DFT results

non-polar Pbcn phase of HfO2 with 6.25% of the cations replaced by Sc and 1.56% of the O sites vacant for charge compensation, epitaxially strained to the (001) plane of the polar phase at -3% biaxial strain, in its own lowest-energy orientation, single Hf30Sc2O63 SQS / LDA (remark: not checked against measurements) / shortest edge of the pseudocubic cell 4.827 Å / middle edge of the pseudocubic cell 5.019 Å / longest edge of the pseudocubic cell 5.687 Å